| crystal | space group | case | functional | remark | gallium-69 contact hyperfine constant [MHz] | ⁶⁹Ga anisotropic hyperfine parameter b (A∥ = a + 2b) [MHz] |
|---|---|---|---|---|---|---|
| GaN | - | P–H defect pair (P<sub>N</sub>–H<sub>i</sub>), charge 0, spin 1/2, about Cs symmetry, nucleus: Ga with 3 N at 1.93 Å and 1 P at 2.22 Å, 2.51 Å from the atom with the most spin, mean of 2 alike | HSE06 | this charge is never the stable one; the isotropic part lacks core polarization | 111 | 7.47 |
| InGaZnO4 | P2/m | Al on Ga's site next to a vacancy of Zn, Ga and Zn ordered in rows, charge -1, spin 1/2, about C1 symmetry, nucleus: Ga with 4 O at 1.83 to 1.89 Å, 2.39 Å from the atom with the most spin | DD-PBE0 on HSE06 geometries | this charge is never the stable one; the isotropic part lacks core polarization | -55.4 | 1.08 |